formula, symmetry, system, theory, mean density of states in a window of roughly ±0.4 eV centred on E_F [states/eV per atom]
Rh2LaP2, "P3221, #154", "neutral phosphorus self-interstitial, 30-atom cell", DFT-r2SCAN, 0.447
Cu5SbAs2Se8, P1, far pair, optPBE-vdW, 0.453